DFT results

crystal & symmetry & system & theory & workfunction [eV] \\
\hline
TiMoTc2 & Fm-3m & (331) surface & r2SCAN+rVV10 & 4.27 \\
LuPt2B & P6222 & (10-11) surface & DFT-r2SCAN & 3.38 \\
HfSn(110) & P2$_{1}$3, cubic & - & DFT-r2SCAN & 4.45 \\
Ni3InN & Pm-3m & (111) surface, no spin & DFT-r2SCAN & 4.85 \\